| Crystal | Symmetry | Method | Remark | Net magnetic moment [μB/atom] |
|---|---|---|---|---|
| palladium vanadium sulfide (PdV₂S₆) | C2/m | r2SCAN+rVV10 | - | 0.00 |
| platinum germanide (Pt₃Ge₂) | Cmcm | r2SCAN | - | 0.00 |
| scandium oxide (Sc₂O) | Fd-3m | r2SCAN | - | 0.00 |
| tantalum beryllium boride (Ta₂BeB₂) | P4/mbm | r2SCAN | - | 0.00 |
| Hf2V2O9 | Cmce | r2SCAN+U | - | 0.00 |
| lithium zinc aluminum sulfide (LiZnAlS₃) | Cc | r2SCAN | - | 0.00 |
| Sn3Ge | P2/c | r2SCAN | - | 0.00 |
| dimorphite (As₄S₃) | - | r2SCAN+rVV10 | - | 0.00 |
| barium indium vanadium oxide (Ba₂InVO₆) | P4mm | r2SCAN+rVV10 | - | 0.00 |
| actinium iron oxide (AcFeO₃) | Imma | r2SCAN | - | 0.00 |
| SnBaO₂S | P4/mmm | r2SCAN+rVV10 | - | 0.00 |
| yttrium ruthenium silicide (YRu₃Si₂) | Cccm | r2SCAN+rVV10 | the magnetic order is undecided | 0.13 |
| Fe-Ga-Al compound Fe₃Ga₂Al₆ | P-1 | r2SCAN | - | 0.00 |
| As₂O₃ | P2₁ | r2SCAN+D4 | - | 0.00 |
| Ta₅As₄Se | P-6m2 | PBEsol | - | 0.00 |
| cesium tin telluride (Cs₂SnTe₃) | C2/m | r2SCAN+rVV10 | - | 0.00 |